DFT results

zirconium copper antimonide (Zr2CuSb3) (P-4m2); r2SCAN, for the best-conducting or the mean polarisation (remark: above a zero of ε1 at 1.24 eV that is too damped to count); energy of the lowest plasmon for the best-conducting or the mean polarisation 16.81 eV
CsC2O2 (C2/m); HSE06, on the structure from r2SCAN, of the electrons alone, at long wavelengths; birefringence in HSE06 0.281; refractive index in HSE06 1.617
SnB2O3F2 (P31m); r²SCAN; density 4.47 g/cm³; energy above competing phases -23 meV/atom; cohesive energy 5.76 eV/atom
YSeCl (Pmmn); vdW-DF-cx; volume 28.3 Å³/atom
BaSb2Xe5F22 (Fmmm); an optimally tuned hybrid (PBE-based, with a spin-orbit correction); theoretical excess of the least direct gap over the band gap, by the optimally tuned hybrid 0.13 eV
lanthanum zirconium fluoride (LaZrF7) (P21); r²SCAN; volume 17.4 Å³/atom
In2SeS (Pmma); r2SCAN+rVV10; theoretical band gap 0.18 eV
scheelite-type LuAsO4; a calculation of effective masses (r2SCAN on PBE0's structure, without spin-orbit coupling); mean hole mass 3.47 mₑ; hole mass in the lightest direction 2.61 mₑ; hole mass in the heaviest direction 10.05 mₑ; density-of-states mass of the holes 8.79 mₑ; holes' distance to the next band at their edge 0.00 eV; holes' least distance to the next band, among the states near their edge 0.00 eV